Simulation summary

At the r2SCAN level, orthorhombic SnTi2O6 in C222 (keeping the SnGe2O6 lattice) shows a theoretical smallest direct gap of 4.356 eV. At the PBEsol level, trigonal Ga2InP3 in P3m1 shows a theoretical smallest direct gap of 0.601 eV. According to GFN1-xTB (tight binding), Ga5P4As in I-4 has a volume of 22.8 A^3/atom. According to PW91, MgCu3O4 in P3m1 (remark: doubtful: it includes the strain energy of another functional's geometry) has a ΔE_f of -0.95 eV atom⁻¹.